Computed values

| compound | space group | system | method | remark | result |
|---|---|---|---|---|---|
| monoclinic ZrMoO5 | #6 | +1% biaxial strain in the (010) plane | DFT (PBE) | - | calculated E_g (direct) 1.289 eV |
| Ti2CuAl3 | Cm | +1.5% biaxial strain in the (010) plane | DFT (r2SCAN) | - | longest Ti–neighbour distance in the first coordination sphere 3.012 angstrom; strain perpendicular to the (010) plane -1.573 % |
| orthorhombic Fe2Co2PdNi3 | #25 | +1% biaxial strain in the (001) plane | DFT (PBEsol) | - | volume 11 A^3/atom |
| tetragonal RuNi3Si8 | #123 | - | MACE-MPA-0 (machine-learned potential) | without LO-TO splitting | maximum zone-center phonon frequency (no LO-TO splitting) 337 cm^-1 |